Calculated properties

compound; space group; case; theory; theoretical band gap [eV]; lab value
C3H20N4S10; Fmm2, orthorhombic; at a pressure of 1 GPa; vdW-DF2; 1.46; -
C2N4O4S3; C2/c; at 4.5 GPa; HSE06+D3; 2.39; -
Mg4CuPdGe2; P-6m2, hexagonal; +2% uniaxial strain parallel to [1-100]; HSE06 hybrid DFT; 0.00; -
Be2HgSe3; Cc, monoclinic; -; HSE06 hybrid DFT; 2.59; -
Sc4ZrAg; P4/mmm, tetragonal; ε_biax = +2.4% in the (001) plane, all other strains zero; HSE06 hybrid DFT; 0.00; -
GeSe2; R-3m, rhombohedral; -; sX-LDA; 0.00; GeSe2 (amorphous): optical gap 2.1 eV (298 K)
Ag4Au5Zn; P2/m; +0.5% uniaxial strain along [100]; WC; 0.00; -
C5H4N2O3Se2; P-1, triclinic; -; HSE06+D3; 3.15; -
BaMg2Au2; I4/mmm, tetragonal; [001] axis strained by +1.5%, remaining dimensions unchanged; HSE06 hybrid DFT; 0.00; -
K2PdS2; Pbam; -; r2SCAN meta-GGA; 1.26; -
Mo4Te5S3; Cm; -; TM; 0.68; -
Ag3Zn6Ga2BO12; I222, orthorhombic; +1.5% (010) biaxial strain; DFT (PBEsol); 0.00; -